DFT results

Calculations on F at the O position neighboring interstitial H in wurtzite zinc monoxide (P63mc) (μ_tot(q = +1) = 1 μB, μ_tot(q = 0) = 0 μB) with DFT-r2SCAN (remark: one charge is never the lowest (negative U); the pair isn't bound at some charges; from an extrapolated curve; such values missed their lab check) yield a Franck–Condon energy E_FC in final charge state +1, from the ground-state geometry of initial charge state 0 of 0.71 eV.
Calculations on C on Si's site next to a vacancy of O in α-quartz SiO2 (P3221) (net spin 1 μB at charge +1 and 0 μB at charge 0, in a metastable form at charge +1) with HISS (remark: one charge is never the lowest (negative U); such values missed their lab check) yield a Franck–Condon energy E_FC in final charge state +1, from the ground-state geometry of initial charge state 0 of 3.63 eV and a Franck–Condon energy E_FC in final charge state 0, from the ground-state geometry of initial charge state +1 of 3.39 eV.